First-principles data

| compound | space group | system | theory | result |
|---|---|---|---|---|
| bixbyite Sc2O3 | - | interstitial indium (In_{i}) diffusion, +3 charge state | HSE06 hybrid DFT | 3D migration barrier 1.42 eV |
| Ca2SiSe4 | Pnma | interstitial Si | r2SCAN+rVV10 with HSE06 band edges | (-/2-) level relative to the valence band maximum 3.34 eV; (-/2-) level's depth below the conduction band minimum 0.12 eV |
| corundum-type Ta2Mg4O9 | P-3c1 | (10-10) surface plane, Mg2O2-terminated, with O beneath, from the bulk band edges | r2SCAN meta-GGA | ionization potential (IP) 6.38 eV |
| 6H-A phase of NiBa3Sb2O9 | - | (0001) surface plane, terminated by a half layer of Ni, with BaO3 beneath | r2SCAN+U | on-site magnetic moment μ of the outermost Ni atoms 1.53 μ_B |